DFT results

When MgLa3O (Pm-3m) (at 2 GPa) is calculated with DFT (PBEsol), the DOS near EF (about ±0.2 eV) is 0.748 states/eV per atom.